Computed values

When the SiCl(OH)2⁻ + OH channel of dissociative attachment to SiCl(OH)3 in the gas phase is calculated with ωB97M-V//ωB97X-D3(BJ) (remark: not checked against measurements), the thermodynamic threshold energy at 0 K is 3.64 eV.